Simulation summary

A vacancy on the S sublattice neighboring H at an interstitial site in zinc-blende ZnS (F-43m) (charge +1, C2v symmetry, atom: the defect's H, with 2 Zn as neighbours) was studied in r2SCAN, where its ∠(Zn–H–Zn) equals 135 °.